First-principles data

We ran LDA on a (001)-oriented rock-salt vanadium monocarbide surface (Fm-3m, #225) (6.2 Å film) and found that its density of states within about 0.2 eV of the Fermi level is 0.575 states/eV per atom.